{"compound": "CsNbN2", "space_group": "I-42d", "system": "(100) surface", "method": "r2SCAN+rVV10", "ionization energy [eV]": 3.02}
{"compound": "Li4CaP2", "space_group": "R-3m", "system": "(0001) surface", "method": "r2SCAN meta-GGA", "ionization energy [eV]": 3.22}
{"compound": "Li2CaSnO4", "space_group": "I-42m", "system": "(001) surface", "method": "r2SCAN meta-GGA", "ionization energy [eV]": 5.43}
{"compound": "wurtzite-derived Zn3MoN4", "system": "(010) facet", "method": "r2SCAN meta-GGA", "ionization energy [eV]": 5.54}
{"compound": "Na3MoO4", "space_group": "Pmn21, no. 31", "system": "(010) facet", "method": "r2SCAN+U+rVV10", "ionization energy [eV]": 2.58}
{"compound": "Ba2In2O5", "space_group": "Ima2", "system": "(010) surface", "method": "r2SCAN meta-GGA", "ionization energy [eV]": 5.42}
{"compound": "Al4SiO8", "space_group": "C2/m, no. 12", "system": "(20-1) facet", "method": "DFT (PBEsol)", "ionization energy [eV]": 8.17}
{"compound": "KLiTiO3", "space_group": "Cmcm, no. 63", "system": "(110) facet", "method": "r2SCAN meta-GGA", "ionization energy [eV]": 4.98}
{"compound": "BiOS", "space_group": "I4/mmm, no. 139", "system": "(101) facet", "method": "r2SCAN+rVV10", "ionization energy [eV]": 4.53}
{"compound": "double perovskite Ca2ScTaO6", "system": "(10-1) facet", "method": "DFT (PBEsol)", "ionization energy [eV]": 5.97}
{"compound": "brown phase BaNd2CuO5", "system": "(101) facet", "method": "r2SCAN meta-GGA", "remark": "4f levels left out", "ionization energy [eV]": 3.57}
{"compound": "RbGd2AgS4", "space_group": "Cmcm, no. 63", "system": "(130) facet", "method": "r2SCAN+rVV10", "ionization energy [eV]": 4.88}
{"compound": "Cs2SnTe4", "space_group": "Pnma", "system": "(101) surface", "method": "r2SCAN+rVV10", "ionization energy [eV]": 4.23}
{"compound": "orthorhombic LaGaO3", "space_group": "Pnma, no. 62", "system": "(121) facet", "method": "r2SCAN meta-GGA", "ionization energy [eV]": 6.40}
{"compound": "Tl2HgSiTe4", "space_group": "I-42m, no. 121", "system": "(110) facet", "method": "r2SCAN+rVV10", "ionization energy [eV]": 4.51}
{"compound": "RhAsSe", "space_group": "P213", "system": "(100) surface", "method": "r2SCAN meta-GGA", "ionization energy [eV]": 5.14}
{"compound": "AgAl3As2Te2", "space_group": "P-4m2", "system": "(001) surface", "method": "r2SCAN meta-GGA", "ionization energy [eV]": 4.63}
{"compound": "Y16Zn7CrS32", "space_group": "P-43m, no. 215", "system": "(100) facet", "method": "r2SCAN meta-GGA", "ionization energy [eV]": 5.23}
{"compound": "SrCuScTe3", "space_group": "Cmcm", "system": "(011) surface", "method": "r2SCAN+rVV10", "ionization energy [eV]": 4.79}
{"compound": "La4ThTi2O12", "space_group": "C2/m, no. 12", "system": "(11-2) facet", "method": "r2SCAN meta-GGA", "ionization energy [eV]": 5.54}
{"compound": "Mg18Zn8FeO27", "space_group": "C2/m, no. 12", "system": "(11-1) facet", "method": "r2SCAN meta-GGA", "ionization energy [eV]": 2.51}
{"compound": "Ba3Ti3O6(BO3)2", "space_group": "P-62m", "system": "(0001) surface", "method": "r2SCAN meta-GGA", "ionization energy [eV]": 4.66}
{"compound": "NaPaO3", "space_group": "Pm-3m", "system": "(100) surface", "method": "r2SCAN+rVV10", "ionization energy [eV]": 4.07}
{"compound": "K4UO5", "space_group": "P-1, no. 2", "system": "(-111) facet", "method": "r2SCAN meta-GGA", "ionization energy [eV]": 3.60}